Simulation summary

| formula | theory | remark | result |
|---|---|---|---|
| cubic BaTe(100) contacted by cubic Fe(111) | r2SCAN+rVV10 with HSE06 band edges | this method failed a lab check: a barrier's change between two metals on one substrate | n-type barrier height 0.21 eV; p-type barrier height 1.83 eV |
| Nb(110)/zircon-type HfSiO4(100) interface | r2SCAN+rVV10 with HSE06 band edges | - | n-type barrier height 2.42 eV |
| trigonal ZrSe2(0001) contacted by antifluorite Rh2P(111) | r2SCAN+rVV10 with HSE06 band edges | this method failed a lab check: a barrier's change between two metals on one substrate | n-type barrier height 0.14 eV; p-type barrier height 0.71 eV |
| zinc-blende AlSb(110) contacted by α-V3S(100) | r2SCAN+rVV10 with HSE06 band edges | this method failed a lab check: a barrier's change between two metals on one substrate | n-type barrier height 0.76 eV; p-type barrier height 0.79 eV |